Formula & System & Method & Remark & Result \\
\hline
2H-tungsten(IV) selenide & interstitial titanium atom (Tiᵢ) & hybrid DFT (HSE06) & a lower state may be missing; this method missed its lab check & highest thermodynamically stable charge state 2 e; lower limit of the stable charge states 0.00 e \\
polar orthorhombic (Pca21) Hf0.5Zr0.5O2 with S on 3.12% of the anion sites & stress-free, one quasi-random Hf16Zr16O62S2 cell, single domain, axis 1 the long one and 3 along the polarization as counted from fluorite & hybrid DFT (HSE06) & not checked against measurements & piezoelectric coefficient d33 -2.2 pm/V; piezoelectric coefficient d31 -3.2 pm/V; piezoelectric coefficient d32 -2.4 pm/V; piezoelectric coefficient d15 -3.2 pm/V; piezoelectric coefficient d24 7.6 pm/V; effective piezoelectric coefficient d33,f of a clamped film along c -3.90 pm/V \\
CHC(O)CF₂O(ads) → CHC(O)CFO(ads) + F(ads) on the Cu(111) surface & - & harmonic transition-state theory on rev-vdW-DF2 & this method missed its lab check on barriers & log10(kf/s⁻¹) at 200 °C 11.2; log10(kf/s⁻¹) at 300 °C 11.5; log10(kf/s⁻¹) at 400 °C 11.7; lg(k_rev/s⁻¹) at 300 °C, site-normalised, unit coverages 5.7 \\
amorphous InGaZnO4 (cooled at 270 K/ps) & O atom (neighbours Ga at 1.82 Å (which has 3 O), Ga at 1.95 Å (5 O), In at 2.12 Å (5 O); 2.63 Å from the defect) at an O vacancy holding two H (charge 0; as two H on metals; the missing O was bonded to 2 Ga and 1 Zn; nearest metals Zn at 1.8 Å, Ga at 2.0 Å, Ga at 2.2 Å, In at 3.6 Å and Zn at 3.7 Å) & LAK on r²SCAN geometries & such values missed their lab check; a learned potential made the glass; includes a lasting rearrangement of the glass & ¹⁷O quadrupole coupling C_Q (eQV_zz/h) 3.74 MHz; EFG tensor asymmetry 0.61 \\
(0001) face of ruthenium with 25% of its hcp hollows filled by oxygen in a 2×2 superstructure & C atom (bonded to 2 H and 2 C; one of 2 alike) of intact adsorbed BuSH, coverage 0.99 per nm² & r²SCAN ΔSCF on r²SCAN+rVV10 geometries & its lab check passed, but had no case like this; the hole is probably overscreened in this small cell & C 1s core-level binding energy (CLBE, Fermi-level reference, aligned to one measured peak) 284.77 eV \\
Sc-doped layered hexagonal AlN (33.3% of cation sites, layers held flat) & clamped to the wurtzite phase's (0001) plane at -2% biaxial strain, one quasi-random Al32Sc16N48 cell & DFT (PBEsol) & not checked against measurements & total energy relative to the wurtzite-structure film 330.1 meV per formula unit \\
HfO₂ (polar orthorhombic Pca2₁) doped with Yb on 18.8% of the cation sublattice and charge-balanced by vacancies on 4.69% of O sites & stress-free, one quasi-random Hf26Yb6O61 cell & r²SCAN+rVV10 & not checked against measurements; the polar phase is strongly distorted; a more distorted form of the stress-free polar phase is lower & a-axis lattice constant 5.197 angstrom; unit-cell parameter b 5.073 angstrom; lattice parameter c 5.120 angstrom \\
AlN(10-10), with one NH2 on each top Al and one H on each top N & Al atom (in C2H7AlN; bonded to N and C, and to 2 N of the surface) of the adsorbed product of the step N-AlEt2* + NH3 → N-AlEt(NH2)* + C2H6 (earlier: AlEt3 monomer binds at N-H and loses Et as C2H6), coverage 1.08 per nm² & HSE06 ΔSCF on r²SCAN+rVV10 geometries & its lab check passed, but had no case like this; its calibration, in a metal, may not carry over; the product may have lower forms & Al 2p3/2 XPS binding energy referred to the vacuum level of the surface before adsorption and calibrated to a single measured peak 77.18 eV \\